TaNb3P4 (Cmmm) by PET-OMat-S (machine-learned potential) -> lowest zone-centre optic mode frequency (negative when imaginary) -158.8 1/cm